formula; symmetry; theory; remark; static dielectric constant; measured
hexagonal V6Ca10O25; P-6, hexagonal; DFT (r2SCAN); has imaginary modes; 10.3; -
trigonal yttrium oxide sulfide; -; DFT (r2SCAN); -; 13.2; static permittivity = 18 (approximate)